Calculated properties

Task: estimate the r2SCAN meta-GGA result for Pb2Cs2Cl3Br3 in P-4m2.
Answer: heat of formation -1.68 eV/atom

Task: estimate the DFT-LDA result for orthorhombic GeS in Pnma (remark: doubtful: it includes the strain energy of another functional's geometry).
Answer: heat of formation -0.36 eV/atom
When it is measured, the formation enthalpy is -69 kJ/mol (orthorhombic).

Task: estimate the DFT (PBEsol) result for Fe3N in P6_322 (biaxial ε∥ = -2%, (11-20) plane).
Answer: strain perpendicular to the (11-20) plane 1.899 %

Task: estimate the DFT (PBEsol) result for In3Al3P4As2 in Cm (+1.6% biaxial strain in the (010) plane, other dimensions held).
Answer: me* 0.10 mₑ

Task: estimate the revPBE result for Na7InO4 in C2/m.
Answer: calculated band-gap energy 0.00 eV

Task: estimate the DFT (PBEsol) result for Sr2MgMoO6 in I4/m (-2.4% uniaxial strain along [100]).
Answer: energy difference ΔE with respect to the unstrained lattice 4.550 meV/atom and uniaxial stress (tension positive) -5.040 GPa

Task: estimate the DFT (PBEsol) result for AlGaAs2 in P-4m2 (biaxial ε∥ = -3%, (001) plane).
Answer: energy difference ΔE with respect to the unstrained lattice 15.45 meV/atom and average in-plane normal stress (+ tensile, − compressive) -3.703 GPa

Q: What does PBE+U give for NiKRbF4 in P4/mmm?
A: The atomic volume is 16.4 Å³ per atom.